Computed values

formula & symmetry & theory & magnetic moment per atom [μ_B/atom] \\
\hline
OsPaCrO6 & No. 163 & r2SCAN+U & 0.1 \\
ReCaSr2O6 & No. 14 & r²SCAN & 0.1 \\
Cr2Ag5Cl12 & No. 12 & r2SCAN+U & 0.3 \\
CoTiF6 & R-3 & r2SCAN+U & 0.0 \\
Zn3NaRb4F12 & No. 229 & r²SCAN & 0.1 \\
NiY3Si3 & No. 44 & r²SCAN & 0.1 \\
Ruddlesden-Popper Mn2K3F7 & - & r2SCAN+U & 0.0 \\
RuHgBr6 & No. 12 & r2SCAN+rVV10 & 0.0 \\
PaNaKBr6 & No. 163 & r2SCAN+rVV10 & 0.1 \\
IrUS4 & No. 10 & r2SCAN+rVV10 & 0.0 \\
MnBa2Si2O7 & No. 136 & r2SCAN+U & 0.0 \\
C6H4Cl2CoN2 & No. 62 & r2SCAN+rVV10 & 0.2 \\
CoGd4I5 & No. 2 & r2SCAN+rVV10 & 0.0 \\
Ga3Cu2Ti2 & No. 63 & r²SCAN & 0.0 \\
Pd2CoFe & No. 8 & r²SCAN & 1.4 \\
Ru3Sc2Si & No. 194 & r²SCAN & 0.3 \\